Simulation summary

crystal & case & method & remark & result \\
\hline
non-crystalline In–Ga–Zn oxide with [In]:[Ga]:[Zn] = 3:1:1 & H atom (of a hydroxyl; nearest O at 0.979 and 1.87 Å; its O has In at 2.12 Å (which has 5 O), In at 2.31 Å (6 O)) at interstitial H (charge +1; as a hydroxyl; nearest metals In at 2.5 Å, Ga at 2.6 Å, In at 2.7 Å, In at 2.7 Å and In at 2.8 Å) & LAK on r2SCAN geometries & such values missed their lab check, which had only other elements; a learned potential made the glass & ²H quadrupole coupling constant C_Q 0.248 MHz; electric-field-gradient (EFG) asymmetry η 0.04 \\
amorphous InGaZnO4 of low density (4.75 g/cm³) & O atom (neighbours Ga at 1.87 Å (which has 4 O), In at 2.14 Å (5 O), In at 2.20 Å (4 O); 3.39 Å from the defect) at an O vacancy holding one H (charge 0; as H on metal; the missing O was bonded to 1 In, 1 Ga and 1 Zn; nearest metals Zn at 1.7 Å, Ga at 1.9 Å, In at 2.8 Å, Ga at 3.2 Å and Zn at 3.7 Å) & LAK on r2SCAN geometries & a learned potential made the glass; it may ionize in a larger cell; this form is never the stable one in HSE06 & s-like net spin within the atom's PAW radius 0.009 electrons; p-projected spin density integrated over the atomic PAW sphere 0.037 electrons \\
non-crystalline In–Ga–Zn oxide with [In]:[Ga]:[Zn] = 3:1:2 & O atom (bonded to 4 In; 3.58 Å from the defect) at interstitial H (charge -1; as a hydroxyl; nearest metals Zn at 2.3 Å, Zn at 2.5 Å, In at 2.6 Å, In at 2.6 Å and In at 2.9 Å) & DFT-r2SCAN & such values missed their lab check; a learned potential made the glass; it may ionize in a larger cell; metals trap two of the electrons, and in HSE06 such forms are almost never as stable as charge +1 & ¹⁷O quadrupole coupling C_Q (eQV_zz/h) 2.83 MHz; electric-field-gradient (EFG) asymmetry η 0.09 \\
fcc Au(111) / bcc W(110) junction & bottom-up layer order, 14:15 surface-cell ratio, up to 1.3% applied strain, close-packed rows parallel & r2SCAN + Landauer transport & this method missed its lab check; an idealized interface & area-normalized resistance 3.02 fΩ m²; mean electron reflectivity seen from the lower Au 72.2 %; average reflection probability R for electrons incident from the upper W side 71.0 %; specific Landauer conductance (per unit area) 0.2368 ×10¹⁵ S/m² \\
gas-phase dissociative electron attachment e⁻ + BF3(OMe2) → BF3⁻ + Me2O & - & ωB97M-V//ωB97X-D3(BJ) & not checked against measurements & thermodynamic threshold (T = 0 K) 1.18 eV \\
V_O defect in a stack of a-Ta$_2$O$_5$ sandwiched between TiN(001) electrodes, with added O at an areal density of 5.2 nm⁻² & interface 1, a-Ta$_2$O$_5$ side, 6.2 Å from the electrode's surface plane, site bonded to 3 Ta, 8.6×10¹³ /cm² & DFT-r2SCAN & one site in one model & charge state at the electrode Fermi level 2 e; Bader electron transfer from the defect to the electrode 0.58; shortest Ta–Ta interatomic distance across the vacancy 3.83 Å \\
gaseous AsBr⁺ & doublet, cation of: arsenic monobromide & ωB97X-D3(BJ) & - & energy of zero-point vibrations 0.025 eV; vibrational constant ω$_e$ 409 cm^-1 \\
amorphous ternary oxide containing indium and zinc in a mole ratio of 1 to 3 & O atom (bonded to 1 In and 3 Zn; 3.01 Å from the defect) at an O vacancy holding two H (charge +2; as one H on metal and a hydroxyl; the missing O was bonded to 2 In and 2 Zn; nearest metals Zn at 1.8 Å, Zn at 2.3 Å, In at 2.5 Å, In at 2.6 Å and Zn at 2.8 Å) & DFT-r2SCAN & such values missed their lab check; a learned potential made the glass; the sign means little, as η is near 1 & ¹⁷O quadrupole coupling C_Q (eQV_zz/h) -2.08 MHz; electric-field-gradient (EFG) asymmetry η 0.98 \\